Computed values

| formula | space group | system | theory | remark | result |
|---|---|---|---|---|---|
| layered perovskite RuSr$_2$O$_4$ | - | - | WC | - | density of states within about 0.2 eV of the Fermi level 0.479 states/eV per atom |
| orthorhombic Co$_3$Pd$_2$PtSi$_3$ | Amm2 | - | GGA-PBEsol | - | density of states within about 0.2 eV of the Fermi level 0.882 states/eV per atom; spin polarisation near the Fermi level -39.25 %; largest spin moment on one atom 0.502 μB |
| Pt4GeSi3 | Pm | - | RPBE | - | density of states within about 0.2 eV of the Fermi level 0.251 states/eV per atom |
| Cu3Au-type Rh$_3$Hf | - | - | RPBE | - | density of states within about 0.2 eV of the Fermi level 0.946 states/eV per atom; mean Fermi velocity 4.066 10⁵ m/s |
| orthorhombic ordered W$_{0.5}$Mo$_{0.5}$ | Cmmm | (001) biaxial strain, ε = -1.5% | GGA-PBE | - | density of states within about 0.2 eV of the Fermi level 0.541 states/eV per atom; mean Fermi velocity 7.741 10⁵ m/s; mean in-plane stress, positive in tension -7.847 GPa |
| Mn6O | P-31m | +1.5% uniaxial strain along [0001] | r²SCAN | - | density of states within about 0.2 eV of the Fermi level 1.063 states/eV per atom; energy relative to the unstrained cell 2.186 meV/atom; uniaxial stress, positive in tension 4.562 GPa |
| V2MoRu3Si3 | Amm2 | - | BLYP | - | density of states within about 0.2 eV of the Fermi level 1.144 states/eV per atom |
| TaHf$_3$S$_6$Se$_2$ | - | 2D slab, +1.5% in-plane biaxial strain | PBE+rVV10L | - | density of states within about 0.2 eV of the Fermi level 0.313 states/eV per atom |
| hexagonal VBaSe$_3$ | P6$_3$/mmc | antiferromagnetic order between adjacent (0001) planes | GGA-PBEsol | - | density of states within about 0.2 eV of the Fermi level 0.888 states/eV per atom; largest spin moment on one atom 0.741 μB; energy relative to the ferromagnetic start 32.17 meV per V atom |
| Ag6ZnSn | Pmm2 | -1.2% biaxial strain in the (100) plane | AM05 | - | density of states within about 0.2 eV of the Fermi level 0.318 states/eV per atom |
| orthorhombic Sn$_5$C$_3$Ge$_2$ | Imm2 | - | GGA-PBE | doubtful | density of states within about 0.2 eV of the Fermi level 0.083 states/eV per atom |
| tetragonal CuO | P4$_2$/mmc | - | r²SCAN | - | density of states within about 0.2 eV of the Fermi level 0.551 states/eV per atom; mean Fermi velocity 2.973 10⁵ m/s |